HSE06 hybrid DFT run on an O vacancy near the interface of SiO2 on Si(111), 4.5 Å into the amorphous SiO2 from interface 1, at a site bonded to 2 Si (remark: one site in one model; this method missed its lab check) finished: A_iso(29Si) of the atom with the highest spin population, q = +1 = -1111.0 MHz
optB88-vdW//rev-vdW-DF2 run on bond-breaking step that turns adsorbed SiF2 into adsorbed SiF plus fluorine adatom on Co/Si-terminated CoSi2(110) (remark: the same calculation in rev-vdW-DF2 missed its lab check) finished: energy barrier for the surface reaction from the adsorbed initial state = 0.74 eV, ETS − E(gas-phase reactant) = -1.15 eV
LDA on r²SCAN+rVV10 geometries run on short-circuited metal-insulator-metal stack (metal: Pt(111), insulator: wurtzite AlN(0001)), 8 cation planes thick, fcc Pt strained to fit the film, abrupt single-domain model, with 2/3 N added for each outermost cation at its top interface (remark: not checked against measurements; an electrode reconstructed) finished: Δ[(φn,top + φn,bottom)/2] between polarization states (up − down) = -0.22 eV, Eup − E_down per unit area = -1.20 J m⁻²
PBEsol ΔSCF on r²SCAN geometries run on zinc-blende ZnSe (F-43m, No. 216), Al–vacancy complex (AlZn–VZn), charge -1, atom: Al with 4 Se at 2.35 to 2.43 Å, part of the defect (remark: such values missed their lab check, which had only other elements) finished: ΔEB(Al 2p) relative to Al_Zn (q = +1) = -0.75 eV
LAK on r²SCAN geometries run on amorphous Ga-Zn-O with Ga:Zn = 1:1, Zn atom (bonded to 4 O; 3.78 Å from the defect) at an O vacancy with one H 4.0 Å away (charge -1; as H on metal; the missing O was bonded to 2 Ga and 2 Zn; the metals nearest to the vacant site are Ga at 1.3 Å, Zn at 1.8 Å, Zn at 2.1 Å, Zn at 3.2 Å and Zn at 3.4 Å) (remark: such values missed their lab check; a learned potential made the glass; metals trap two of the electrons) finished: electric quadrupole interaction constant C_Q(⁶⁷Zn) = 17.2 MHz
HSE06 hybrid DFT run on sapphire (Al2O3), Cr atom occupying an Al lattice site (CrAl), charge +1, spin 1, about C1 symmetry, nucleus: Al with 6 O at 1.85 to 1.96 Å, 3.27 Å from the atom with the most spin (remark: the isotropic part lacks core polarization) finished: ²⁷Al isotropic hyperfine coupling constant = 4.67 MHz, ²⁷Al anisotropic hyperfine constant b (A∥ = a + 2b) = 0.85 MHz
r²SCAN-D4//rev-vdW-DF2 run on solid C12H37B2N5Si2 (SMILES CN(C)B(N[Si](C)(C)C)N(B(N(C)C)N(C)C)[Si](C)(C)C), molecular crystal, sp. gr. P21/c, Z(primitive) = 4 (remark: the same calculation in rev-vdW-DF2 missed its lab check on differences between like compounds; melting and decomposition are ignored) finished: log₁₀[p_vap(25 °C)/Pa] = -0.1, log₁₀[p_vap(75 °C)/Pa] = 2.5, log₁₀[p_vap(125 °C)/Pa] = 4.4, log₁₀[p_vap(175 °C)/Pa] = 5.8, T_subl at p_sat = 1 Torr = 340 K
RPBE//r²SCAN+rVV10 run on hydroxylated β-Ga2O3(010), with 5.8 terminal OH and 5.8 bridging OH per nm², reaction OH* + EtOH → OEt* + H2O (surface group's replacement), 1.37 nm² cell (remark: not checked against measurements; the barrier may be largely the molecule's release from another site) finished: barrier height referenced to the adsorbed state = 0.59 eV, transition state energy with respect to the isolated reactants = 0.58 eV, backward barrier from the adsorbed products = 0.59 eV, energetic span δE, max(Ej − Ei) with state j after state i, desorption included = 0.59 eV
rev-vdW-DF2 run on growth of solid Mo5Si3 from vapor-phase reactants (5 MoOCl4 + 32 SiHCl3 → Mo5Si3 + 29 SiCl4↑ + 11 H2↑ + 5 H2O↑) (remark: this method missed its lab check, putting depositions too far uphill) finished: electronic contribution to the reaction energy = -13.80 eV, Gibbs free energy of reaction at 200 °C and 1 bar partial pressure of each gas = -15.32 eV, Gibbs free energy of reaction at 300 °C and 1 bar partial pressure of each gas = -15.69 eV, Gibbs free energy of reaction at 400 °C and 1 bar partial pressure of each gas = -16.05 eV
LAK on r²SCAN geometries run on amorphous In-Zn-O with In:Zn = 1:2, O atom (bonded to 3 In and 1 Zn; 2.80 Å from the defect) at an O vacancy with two H 4.1 and 4.2 Å away (charge 0; as two H on metals; the missing O was bonded to 4 In; the metals nearest to the vacant site are In at 2.3 Å, In at 2.6 Å, In at 2.6 Å, In at 2.8 Å and Zn at 3.0 Å) (remark: such values missed their lab check; a learned potential made the glass) finished: nuclear quadrupole coupling constant C_Q of ¹⁷O = 2.23 MHz
RPBE//rev-vdW-DF2 run on Nb(CH3)3Cl2 on N(CH3)2-covered, Si-terminated NbSi2(10-12) (N(CH3)2 coverage 3.3 nm⁻²), slab cell with a surface area of 1.53 nm² (remark: the same calculation in rev-vdW-DF2 missed its lab check on clean surfaces; the layer rearranges into a higher form than its reference, and a lower one may exist; the search may have missed a lower arrangement of the layer) finished: adsorption energy (negative values indicate binding) = 2.01 eV, coverage-induced change in adsorption energy from the clean surface (positive if weaker) = 1.59 eV
r2SCAN meta-GGA run on amorphous In-Ga-O with In:Ga = 2:1, Ga atom (bonded to 4 O; 3.99 Å from the defect) at interstitial H (charge -1; as H on metal; nearest metals Ga at 1.7 Å, In at 1.9 Å, In at 2.9 Å, In at 3.2 Å and Ga at 3.6 Å) (remark: not checked against measurements; a learned potential made the glass; usually not the lowest form at this charge; without the cell's charged background, about 0.2 eV higher per unit of positive charge; with the core hole its sign may differ) finished: ΔEB(Ga 1s, initial state) with respect to the pristine-film Ga average = -0.10 eV, Ga 1s binding energy shift without final-state effects, relative to the same atom in the absence of the defect = 0.01 eV
BEEF-vdW on rescaled rev-vdW-DF2 geometries run on outward diffusion of N at the Si/Ti-terminated C54-TiSi2(131) surface, axes a < b < c, the most weakly bound atom of an adsorbed layer of 5.4 N atoms/nm² (4 per cell), with the others left on the surface, from its most stable site up to 2.15 Å deep to that on the surface (remark: not checked against measurements; metastable, as a structure with a displaced host atom lies lower; a lower route may have been missed; not the effective barrier, as the route passes a lower minimum that would trap the atom) finished: transition-state energy relative to the initial state, excluding zero-point energy = 0.04 eV
r²SCAN+rVV10 run on uncovered, distorted (100) face of TaN in its cubic phase, N atom (in C12H30N4W; bonded to 2 C and W, and to Ta of the surface) of reacted W(NtBu)2(NMe2)2 (split into C10H24N3W (on N and Ta) and C2H6N (on Ta)), adsorption density 0.65 nm⁻² (remark: the thin slab distorts; the surface is metastable, as it has a lower form; other products may be lower) finished: distance from N to its nearest bonded C neighbour = 1.46 Å, maximum N–C bond length = 1.47 Å, d(N–W) = 2.54 Å, adsorbate–surface N–Ta bond length = 2.18 Å, height relative to the topmost heavy atom of the surface before adsorption = 1.6 Å
PBEsol on rescaled r²SCAN geometries run on excess hydrogen atom in a-Ru37Ta37N26, mean over sampled cells, zero-point vibrations neglected (remark: not checked against measurements; for H in metallic glasses such barriers are mostly above the measured ones; a learned potential made the glass) finished: permeability activation energy EΦ per atom referenced to H2(g) = 0.32 eV, activation energy for diffusion = 0.77 eV
harmonic transition-state theory on r²SCAN+rVV10//rev-vdW-DF2 run on the reaction Ru(Me-amd)2(CO)2* → Ru(Me-amd)(CO)2* + Me-amd* on Ru(10-15) precovered with 17.7 Si per nm², 1.69 nm² cell, Me-amd: N,N'-dimethylacetamidinate (remark: the same calculation in rev-vdW-DF2 missed its lab check on clean surfaces' barriers; the surface itself rearranges; the layer is metastable; DFT didn't follow the whole path) finished: log10 of the forward rate coefficient in s⁻¹ at 200 °C = 9.9, log10 of the forward rate coefficient in s⁻¹ at 300 °C = 10.3, log10 of the forward rate coefficient in s⁻¹ at 400 °C = 10.5, log10 of the reaction probability per incident gas molecule at 300 °C = 0.0
harmonic transition-state theory on optB88-vdW//rev-vdW-DF2 run on SiH3Br* → SiH2Br* + H* on Si-terminated HfSi(210) (b < c < a) (remark: the same calculation in rev-vdW-DF2 missed its lab check on barriers; it probably has a faster way to split) finished: log10 of the forward rate coefficient in s⁻¹ at 200 °C = 10.3, log10 of the forward rate coefficient in s⁻¹ at 300 °C = 10.8, log10 of the forward rate coefficient in s⁻¹ at 400 °C = 11.2, log10(k_rev/s⁻¹) at 300 °C, per site at unit coverages = 10.4, log10 of the reaction probability per incident gas molecule at 300 °C = 0.0
r2SCAN meta-GGA run on amorphous In2O3, O atom (bonded to 4 In; to 3 In without the defect; 3.81 Å from the defect) at interstitial H (charge -1; as a hydroxyl; nearest metals In at 2.6 Å, In at 2.7 Å, In at 2.9 Å, In at 3.2 Å and In at 3.2 Å) (remark: such values missed their lab check; a learned potential made the glass; metals trap two of the electrons, and in HSE06 such forms are almost never as stable as charge +1; includes a lasting rearrangement of the glass) finished: nuclear quadrupole coupling constant C_Q of ¹⁷O = 1.32 MHz, electric field gradient asymmetry parameter = 0.22
HSE06 hybrid DFT run on wurtzite BeO, H interstitial (H_i), net spin moment: 1 μB for charge 0, 0 μB for charge -1 (remark: one charge is never the lowest (negative U)) finished: (0/−) level relative to the valence band maximum = 4.76 eV, (0/−) level's depth below the conduction band minimum = 4.80 eV
r²SCAN+rVV10 run on free-standing HfO2 slab (parent phase: non-polar orthorhombic Pbcn, orientation: (111), cation layers: 5), 4.9 × 5.7 × 5.2 Å cell setting, -1.5% equibiaxial strain, adsorbate-free (remark: not checked against measurements; it may have no barrier to the lower form; only metastable) finished: ⟨M–O⟩ bond length of 2-coordinated O at the lower-vacuum-level termination = 1.99 Å, average Bader charge of 2-fold cation-coordinated oxygen at the lower-vacuum-level surface = -1.27 e, ⟨M–O⟩ bond length of 3-coordinated O at the lower-vacuum-level termination = 2.13 Å, average Bader charge of 3-fold cation-coordinated oxygen at the lower-vacuum-level surface = -1.33 e, ⟨M–O⟩ bond length of 4-coordinated O at the lower-vacuum-level termination = 2.21 Å, average Bader charge of 4-fold cation-coordinated oxygen at the lower-vacuum-level surface = -1.34 e
HSE06 hybrid DFT run on interstitial O near the interface of amorphous HfO2 on amorphous InGaZnO4, 4.5 Å into the amorphous InGaZnO4 from interface 2, bonded to 2 O at charge +2, bonded to 1 In + 2 Zn at charge -2, Fermi level at the VBM of amorphous InGaZnO4, against O2 molecules (remark: one site in one model; its depth differs with its charge; not checked against measurements) finished: ΔHf (q = -1) = 3.25 eV
r²SCAN+rVV10 run on non-crystalline La2Si2O7, reaction La-O + NH3 → La-NH2 + H-O of one molecule with one La-O bond, representative La–O bond of 2.64 Å, attacked La 8-coordinated by O, leaving O bonded to 1 Si and 3 La at 94°, 98° and 113° to the bond, transition state (remark: a learned potential made the glass; other bonds change too; the attacked bond doesn't fully break; a higher saddle may lie on the way) finished: net charge on the attacked La by Bader partitioning = 2.19 e, leaving O Bader charge = -1.47 e, net Bader charge on the reacting molecule's N = -1.48 e, transferred-H Bader charge = 0.61 e
optB88-vdW//rev-vdW-DF2 run on CH3CHCH2(ad) → CH2CHCH2(ad) + H(ad) on Al/Rh-terminated RhAl(110) precovered with Al(CH3) at 5.9 × 10¹⁴ cm⁻², slab cell with a surface area of 1.01 nm² (remark: not checked against measurements; the surface itself rearranges; an adsorbed state may be short-lived) finished: energy of reaction with all species adsorbed separately = 1.19 eV
HSE06-D3(BJ)//r²SCAN+rVV10 run on β-ZrF4(100) with one additional formula unit of ZrF4, reaction Zr* + CO(g) → Zr(CO)* at the added Zr atom (originally bonded to 6 F), 1.54 nm² slab cell (remark: not checked against measurements) finished: ligand-uptake reaction energy = -0.48 eV
r²SCAN+rVV10//rev-vdW-DF2 run on SiH2I* on Mo3Si(110) (Si-terminated) with 5.9 I per nm² pre-adsorbed, slab cell with a surface area of 1.35 nm² (remark: the same calculation in rev-vdW-DF2 missed its lab check on clean surfaces; an adsorbed state may be short-lived) finished: coverage-induced change in adsorption energy from the clean surface (positive if weaker) = 1.65 eV
r²SCAN+rVV10 run on zb-Al0.67Sc0.33N:Mg,Si with Mg on 2.08% and Si on 2.08% of cation sites, cell and ions relaxed to zero stress, single Al30Sc16SiMgN48 SQS cell (remark: not checked against measurements) finished: energy referenced to the wurtzite polymorph = 103.5 meV per formula unit
r2SCAN meta-GGA run on N_O with added F near the a-SiO2/a-InGaZnO4 interface, depth in a-InGaZnO4 = 1.3 Å, relative to interface 1 (remark: one site in one model; one charge is only metastable; includes a wider rearrangement of the stack; an unsure charge correction; its depth differs with its charge; the same calculation in HSE06 missed its lab check) finished: +5/+4 trap level above the valence band edge of amorphous InGaZnO4 = -1.02 eV
r²SCAN+rVV10 run on non-crystalline GeSe2, reaction Ge-Se + HBr → Ge-Br + H-Se of one molecule with one Ge-Se bond, a single typical 2.65 Å bond between the attacked Ge (bound to 3 Se) and the leaving Se (bound to 3 Ge, angles to the bond 97° and 105°) (remark: not checked against measurements; a learned potential made the glass) finished: energy of the pre-reaction complex relative to the gas-phase molecule and the bare glass = 0.06 eV
RPBE run on W adatom on bare TiC(100) (remark: the same calculation in r2SCAN+rVV10 missed its lab check on barriers) finished: adatom migration barrier for hopping in the most favourable direction = 1.298 eV
r2SCAN meta-GGA run on a-InGaZnO (In:Ga:Zn = 2:1:2), Ga atom (bonded to 5 O; 3.56 Å from the defect) at an O vacancy holding two H (charge 0; as two H on metals; the missing O was bonded to 2 In and 1 Zn; nearest metals Zn at 2.0 Å, In at 2.1 Å, Zn at 2.9 Å, In at 3.1 Å and Zn at 3.4 Å) (remark: such values missed their lab check; a learned potential made the glass; includes a lasting rearrangement of the glass) finished: ⁷¹Ga quadrupolar coupling constant C_Q = -23.2 MHz, electric field gradient asymmetry parameter = 0.68
binary-encounter-Bethe (BEB) theory on Hartree-Fock orbitals with an ωB97M-V threshold run on gaseous IrCl2Br2, name: dibromodichloroiridium (remark: not checked against measurements; its ionization threshold is unsure; a ground state's spin is unsure) finished: ⟨σ_ion v⟩ for Maxwellian electrons at kT_e = 2 eV = 3.8e-16 m³/s
r²SCAN+rVV10 run on Nb4 adsorbed on clean wurtzite ZnO(10-10), lowest-energy geometry found, no chemical reaction with the support (remark: this method missed its lab check; rests on an intact structure that is metastable against reacting with the surface; the flat form isn't level) finished: binding energy per atom relative to isolated adatoms (positive = bound) = 1.39 eV, ΔE for detaching one adatom to infinite separation on the surface = 1.60 eV, ΔE per atom relative to bulk metal = 1.94 eV, cohesive energy per atom of the adsorbed cluster, including its bonding to the surface, vs. free atoms (positive = bound) = 4.82 eV, energy required to break up into separate 2- and 2-atom clusters on the surface = 1.26 eV